When the point defect S<sub>N</sub> (4-fold site) in AlBN<sub>2</sub> (space group Pm) (1 in 16) is calculated with MS2 (remark: doubtful), the total spin magnetic moment of the cell is 0.294 Bohr magnetons and the max. atomic spin moment m<sub>s</sub> is 0.009 Bohr magnetons.
When the (100) face of BaHCl (space group P4/nmm) (8.8 Å film) is calculated with HSE, the calculated smallest valence-to-conduction band gap at the same k-point is 4.859 eV.
When the (010) face of CoFe (space group Cmmm) (10.0 Å film) is calculated with GGA-PBEsol, the avg. NN distance r<sub>NN</sub> is 2.387 Å, the film thickness t from the outermost nuclear positions is 8.050 Å and the shortest nearest-neighbor distance is 2.347 Å.
We ran GGA-PBE on AlIn3As4 (space group P-43m) and found that its cell parameter a is 6.065 Å.
We ran r²SCAN on the (001) surface of rock-salt HfN (space group Fm-3m) (6.8 Å film) and found that its surface formation energy is 1.6 J m⁻².
When a neutral Sb vacancy in Li3Sb (space group Fm-3m) (32-atom cell) is calculated with PBE0 (remark: doubtful), the calculated largest energy gap near the Fermi level is 0.385 eV and the total spin magnetic moment of the cell is 1 Bohr magnetons. Experimentally, undoped Li3Sb (β, Fm-3m) has a band gap of 1.25 eV.
When PdCrSb2 (space group P-3m1) is calculated with GGA-PBEsol, the V/N is 20 Å³ per atom.
When the (11-20) surface of PdNiSi (space group P3m1) (5.9 Å film) is calculated with DFT-LDA, the average DOS within approximately ±0.2 eV of the Fermi level is 0.549 states/eV per atom.
We ran TPSS on SnSi<sub>3</sub>O<sub>8</sub> (space group Immm) and found that its calculated largest energy gap near the Fermi level is 3.887 eV and its calculated occupied-unoccupied gap is 3.887 eV.
When the (110) face of B2 TiZn (space group Pm-3m) (11.0 Å film) is calculated with GGA-PBEsol, the avg. NN distance r<sub>NN</sub> is 2.682 Å, the film thickness t from the outermost nuclear positions is 8.837 Å and the shortest nearest-neighbor distance is 2.676 Å.
We ran MACE-MPA-0 (machine-learned potential) on the (10-10) surface of Co2Cu (space group P-3m1) (8.5 Å film) and found that its surface formation energy is 2.2 J m⁻².
When Sr<sub>2</sub>PbAl<sub>3</sub>Ge<sub>3</sub>H<sub>3</sub> (space group R3) is calculated with r²SCAN, the hole conductivity effective mass (directional harmonic mean) is 0.621 m_e and the maximum zone-centre phonon frequency ω<sub>max</sub> of the modelled cell is 1368 cm⁻¹.